crystal  space group  case  functional  remark  result
amorphous In-Ga-Zn-O (In:Ga:Zn = 5:1:3)  -  Zn atom (bonded to 4 O at 1.97 to 2.01 Å), defect-free, quenched sample 2  HSE06 on r²SCAN geometries  such values missed their lab check; a learned potential made the glass  C_Q (e²qQ/h) of ⁶⁷Zn 20.2 MHz
methanol molecule adsorbed on the clean (100) surface of TiN  -  coverage 0.86 per nm², intact  rev-vdW-DF2  the program warned about an electronic state  length of the shortest adsorbate-to-surface O-Ti bond 2.27 Å
the sublimation 1/2 Ga2(C7H10F6NO2)2(Me)4(s) → GaC9F6H16NO2(g) (C7H10F6NO2 has SMILES COCCNCC([O-])(C(F)(F)F)C(F)(F)F)  -  molecular crystal, space group P21/c, 2 formula units per primitive cell, hypothetical packing copied from the In analogue  rev-vdW-DF2  this method missed its lab check on differences between like compounds; the molecule's bonds changed as the crystal relaxed, so its structure may be wrong; the molecule's bonding changes as it leaves the crystal; this functional's sublimation energies depend on the pseudopotentials  energy of sublimation in the static-lattice approximation 111.3 kJ mol⁻¹; ΔH_sub(298 K) estimated as ΔE_static − 2RT 106.3 kJ mol⁻¹
OC(O)C(O)CC(O)O adsorbed on Cu(111)  -  -  r²SCAN+rVV10//rev-vdW-DF2  the same calculation in rev-vdW-DF2 missed its lab check  formation energy E_f with respect to gaseous H2O, CH4 and H2 9.14 eV
cleavage of the In–As bond by HCl in water for the In(OH)2(H2O)-AsH2 cluster model of InAs  -  3 further explicit waters, etchant at 1 mol/L, its parts already together, a path on which the metal first binds the new group  DLPNO-CCSD(T)/CBS//B3LYP-D4 plus ωB97M-V/SMD solvation  this method missed its lab check; includes the metal's uptake of water; the metal may hold too few waters  relative free energy of the product complex (PC) at 25 °C, with the sum of the isolated reactants set to zero -18.9 kJ mol⁻¹
low-density amorphous InGaZnO4 (4.75 g/cm³) containing one interstitial O2 molecule  -  at a site beside a void where it rests at charge 0 as a triplet O2 molecule, with O bonded to no metal, and O bonded to Zn at 2.45 Å  HSE06 (relaxed in HSE06)  a learned potential made the glass; not checked against measurements, and a related check on crystals missed; one site in one model; includes a lasting rearrangement of the glass  (-1/-2) charge transition level below the CBM 0.00 eV
Si-H bond cleavage in Si(GeH3)F2-H (a cluster model of SiGe) by F⁻ in aqueous solution  -  3 further explicit waters, etchant at 1 mol/L, associative path  ωB97M-V/SMD//B3LYP-D4  this method missed its lab check  gas-phase ΔEel part of the activation Gibbs energy at 25 °C 138.2 kJ mol⁻¹; continuum solvation contribution to ΔG‡ at 25 °C -54.3 kJ mol⁻¹; ZPE contribution to ΔG‡ at 25 °C -10.6 kJ mol⁻¹; thermal enthalpy contribution to the Gibbs free energy of activation at 25 °C -6.9 kJ mol⁻¹; −TΔS‡ at 25 °C 14.6 kJ mol⁻¹
indium zinc oxide (amorphous, 1 In per 1 Zn)  -  H atom (of a hydroxyl; nearest O at 0.993 and 1.67 Å; its O has Zn at 2.02 Å (which has 4 O), In at 2.19 Å (6 O)) at interstitial H (charge -1; as a hydroxyl; nearest metals Zn at 2.5 Å, Zn at 2.5 Å, Zn at 2.6 Å, In at 2.6 Å and In at 2.6 Å)  LAK on r²SCAN geometries  such values missed their lab check, which had only other elements; a learned potential made the glass; metals trap two of the electrons, and in HSE06 such forms are almost never as stable as charge +1  nuclear quadrupole coupling constant C_Q of ²H 0.203 MHz; electric-field-gradient (EFG) asymmetry η 0.03
Ge(001)-(2×1) with all other surface sites capped by H  -  reaction SiH3* + H* → SiH2* + H2(g) (elimination from an adsorbed fragment; the group's H leaves with the other site's H) at neighbouring atoms of two dimers in one row (Ge-SiH3 and Ge-H), 2.56 nm² cell  HSE06-D3(BJ)//r²SCAN+rVV10  not checked against measurements  reaction energy including product desorption, at the best site found 1.14 eV
cubic Laves phase ScIr2  -  r2SCAN structure  r²SCAN + SOC  the lattice has imaginary phonons at 295 K in one or more functionals  areal ballistic conductance for transport normal to the (001) plane 0.291 ×10¹⁵ S/m²; areal ballistic conductance for transport normal to the (110) plane 0.287 ×10¹⁵ S/m²; areal ballistic conductance for transport normal to the (111) plane 0.287 ×10¹⁵ S/m²
alpha-quartz silicon dioxide  -  bromine substituting for oxygen (BrO), net spin 1 μB at charge 0 and 0 μB at charge -1  HISS + one-dimensional multiphonon theory with HSE06 coupling  near or past the s-wave limit, so it only shows fast capture; such values missed their lab check badly, and real capture can be far faster  electron capture cross section by direct multiphonon emission at 300 K for the defect in charge state 0 1.3e-13 cm²
amorphous In-Ga-Zn-O (In:Ga:Zn = 5:1:6)  -  Zn atom (bonded to 5 O; 3.20 Å from the defect) at interstitial H (charge -1; as H on metal; nearest metals In at 1.8 Å, Zn at 2.2 Å, Zn at 2.5 Å, Zn at 3.2 Å and In at 3.3 Å)  LAK on r²SCAN geometries  such values missed their lab check; a learned potential made the glass; usually not the lowest form at this charge  C_Q (e²qQ/h) of ⁶⁷Zn -22.4 MHz
amorphous In-Ga-Zn oxide (In:Ga:Zn = 1:2:1)  -  Zn atom (neighbours O at 1.88, 1.92 and 2.00 Å; nearest metal Ga at 3.10 Å; 2.35 Å from the defect) at an O vacancy (charge +1; the missing O was bonded to 1 In, 1 Ga and 1 Zn; nearest metals Ga at 1.9 Å, Zn at 2.3 Å, In at 2.5 Å, Ga at 3.2 Å and Zn at 3.2 Å)  HSE06 on r²SCAN geometries  a learned potential made the glass; this form is never the stable one in HSE06  s-channel spin population in the atom's projector augmented-wave sphere 0.003 electrons; p-orbital spin population in the atom's PAW sphere 0.003 electrons; d-orbital spin population in the atom's PAW sphere 0.004 electrons
the reactant complex of the gas-phase reaction Si(CH3)3(NHSi(CH3)3) + SiH3OH → Si(CH3)3(OSiH3) + Si(CH3)3(NH2)  -  singlet; second reactant: a molecular model of a lone silanol, in its smallest model; surface modeled: silica  ωB97M-V//ωB97X-D3(BJ)  not checked against measurements  relative enthalpy ΔH at 298 K (isolated reactants taken as zero) -28.6 kJ mol⁻¹
Si0.5Ge0.5(100)-(2×1), with one Cl on each dimer atom  -  etch step (*Ge)(*Si)GeCl2 + Cl2(g) → (*Si)GeCl3 + *GeCl (Cl2 breaking the Ge-Ge back bond; once the site has reacted with 1 Cl2), at the Ge that starts bonded to Cl at 2.18, Cl at 2.27, Si at 2.44 and Ge at 2.52 Å, whose 2.52 Å bond breaks, 1.22 nm² cell  HSE06-D3(BJ)//r²SCAN+rVV10 with a ωB97M-V cluster correction  r2SCAN+rVV10 missed its lab check on barriers; a lower path may exist; includes the strain of a crowded layer; one random arrangement of the alloy  forward barrier from the adsorbed state 0.83 eV; barrier height relative to the separated reactants 0.73 eV; energy barrier for the reverse reaction 2.59 eV; overall Ea (max. rise from any state to a later state) 0.83 eV
C-type yttrium(III) oxide  -  carbon interstitial defect (C_{i})  DD-RSH-CAM  a lower state may be missing; a charge may not be stable; the host's gap may be too wide; this method missed its lab check  (+2/+1) charge transition level above the VBM 4.40 eV; (+2/+1) charge transition level below the CBM 2.68 eV; (+1/0) charge transition level above the VBM 4.61 eV; (+1/0) charge transition level below the CBM 2.47 eV; (0/-1) charge transition level above the VBM 4.80 eV; (0/-1) charge transition level below the CBM 2.28 eV
zinc blende gallium antimonide  F-43m  aluminum substituting for gallium (AlGa), neutral, 1e20 defects/cm³, 300 K, relaxation-time approximation  r²SCAN + T-matrix and Boltzmann transport  this method missed its lab check  frequency at which the cumulative κL reaches 50% of its total 1.2 THz; phonon MFP at 50% thermal conductivity accumulation 590 nm
reaction NH3* → NH2* + H* on Ru(0001) precovered with 1.3 dmpd per nm²  -  1.59 nm² cell, dmpd: 2,4-dimethylpentadienyl  harmonic transition-state theory on optB88-vdW//rev-vdW-DF2  the same calculation in rev-vdW-DF2 missed its lab check on clean surfaces' barriers  log10 of the forward rate constant in s⁻¹ at 200 °C 2.8; log10 of the forward rate constant in s⁻¹ at 300 °C 4.6; log10 of the forward rate constant in s⁻¹ at 400 °C 5.8; base-10 logarithm of the per-site reverse rate constant in s⁻¹ at 300 °C and unit coverages 2.1
gas-phase reaction Bi(NiPr2)3 → Bi(NiPr2)2 + NiPr2  -  -  PBE0-D3(BJ)  not checked against measurements  bond dissociation enthalpy at 298 K 150.1 kJ mol⁻¹; entropy of reaction at 298 K and 1 bar 236 J/(mol K)
normal O site near the interface of an amorphous Al2O3 film on amorphous InGaZnO4  -  3.2 Å into the amorphous Al2O3 from interface 1, total charge +1, reaction: O-H → H on another O, sought towards the channel's middle  HISS + transition-state theory with a kT/h prefactor  one path at one site in one model; not checked against measurements  lg(kf/s⁻¹), ZPE-corrected, at 125 °C 4.5; lg(kf/s⁻¹), ZPE-corrected, at 400 °C 8.1
carbon (C)  Fd-3m  in shear on (001) along [110], other stresses relaxed  r2SCAN  -  lowest Christoffel eigenvalue ρv² over all propagation directions at 14% shear strain 385.1 GPa; lowest Christoffel eigenvalue ρv² over all propagation directions at 17.5% shear strain 290.8 GPa
W atom dissolved interstitially in amorphous Ta4N  -  relaxed from the largest voids, mean over sites  RPBE on r²SCAN geometries  the same calculation in r2SCAN missed its lab check; a learned potential made the glass; single hops understate the barrier to diffusion  lowest single-hop migration barrier 2.13 eV; formation energy of the saddle-point configuration of the lowest-barrier hop, with μ_W = E(bulk W) 2.85 eV
one In atom on free-standing graphene with a 21.8° tilt boundary of pentagons and heptagons  -  where it lands  r²SCAN+rVV10  the spin state depends on the k-mesh  site-projected moment of In (Hirshfeld scheme) 0.01 μ_B; total spin moment M_tot 0.49 μ_B
one iron atom on an unsupported hexagonal BN monolayer with a 21.8° tilt boundary of five- and seven-membered rings, with B-B bonds  -  -  RPBE on r²SCAN+rVV10 geometries  not checked against measurements; assumes that the spin changes freely  top-to-bottom penetration barrier (Eb) from the as-landed adsorbed state 1.49 eV; through-layer migration barrier for an atom landing on the lower face, relative to its landing site 1.09 eV